DFT results

Within MACE-MPA-0 (machine-learned potential), Sb substituting for Bi in Cu2BiO4 [C2/c] (1 in 4) is found to have a substitution energy of 0.0 eV.